First-principles data

| crystal | space group | case | method | remark | result |
|---|---|---|---|---|---|
| Ag1 Pt1 | #166 | +1% biaxial (0001) strain at constant perpendicular cell length | r2SCAN | - | density of states within about 0.2 eV of the Fermi level 0.657 states/eV per atom; mean Fermi velocity 5.518 10⁵ m/s; energy relative to the unstrained cell 4.086 meV/atom; mean in-plane stress, positive in tension 3.975 GPa |
| Os1 Si2 V5 | #115 | - | PET-OMat-S (machine-learned potential) | without LO-TO splitting | top optical phonon 376 cm⁻¹ |
| Li7Al | P-1 | - | r²SCAN+SOC | doubtful: it includes the strain energy of another functional's geometry | energy of formation -0.1 eV per atom |
| Al1 Au4 Ga3 Zr4 | #215 | - | r²SCAN+SOC | - | volume 20 Å³ per atom |